Calculated properties

Within rev-vdW-DF2//r2SCAN+rVV10, the reaction Hf* + F* + Al(CH3)3(g) → Hf(CH3)* + AlF(CH3)2(g) at the added Hf atom (originally bonded to 6 F) on HfF4(100) plus one HfF4 unit (A = 1.52 nm² per surface cell) (remark: not checked against measurements) is found to have a reaction energy of the ligand's uptake of 0.22 eV.